C10H4F3NO2S in P21/c, No. 14, at 8 GPa
functional: HSE06+D3(BJ)
theoretical E_gap: 3.62 eV

Sc5FeAg4 in P4/mmm, No. 123
functional: r2SCAN meta-GGA
D(E) averaged from about 0.2 eV below to about 0.2 eV above EF: 0.701 states/eV per atom